{"compound": "rutile SnO₂", "system": "Sn-site Os (OsSn), charge +3, spin 1/2, about D2h symmetry, nucleus: Sn with 6 O at 2.03 to 2.23 Å, 3.8 Å from the atom with the most spin, mean of 4 alike", "method": "HSE", "remark": "the isotropic part lacks core polarization", "smallest-magnitude principal value of the ¹¹⁹Sn hyperfine tensor [MHz]": -10.1, "intermediate-magnitude principal component of the tin-119 hyperfine interaction [MHz]": -11.3, "principal ¹¹⁹Sn hyperfine coupling constant of largest magnitude [MHz]": -21.2}